ScSe2S in Cmcm, orthorhombic by r2SCAN+rVV10 → formation energy from the elements -1.24 eV/atom
MoAs2Te2 in P63/mmc by r2SCAN+rVV10 → crystallographic density Dx 6.34 g/cm3, energy relative to competing phases 18 meV atom⁻¹, cohesive energy per atom 3.58 eV/atom